Calculated properties

α-cristobalite SiO2(101) with 4.9 single silanols per nm², reaction Y-O-H* + Ti(OMe)4 → Y-O-Ti(OMe)3* + MeOH (next cycle's ligand exchange; following O-H* + YCp3 → O-Y(C5H5)2* + CpH and then O-Y(C5H5)2* + H2O → O-Y(C5H5)(OH)* + CpH and then O-Y(C5H5)(OH)* + H2O → O-Y(OH)2* + CpH; the grafted Y is bonded to three O and one OH of the surface), 1.63 nm² cell; transition-state theory on rev-vdW-DF2//r²SCAN+rVV10 (remark: r2SCAN+rVV10 missed its lab check on barriers; a surface group had already gained or lost an atom, unlike in the equation; the products lie above the transition state; the reference surface relaxed to a lower form; the starting fragment isn't quite the equation's); log10(kf/s⁻¹) at 100 °C starting from the adsorbed pre-reaction complex 2.8; log10(kf/s⁻¹) at 200 °C starting from the adsorbed pre-reaction complex 4.9; log10(kf/s⁻¹) at 300 °C starting from the adsorbed pre-reaction complex 6.2; log10(kf/s⁻¹) at 400 °C starting from the adsorbed pre-reaction complex 7.2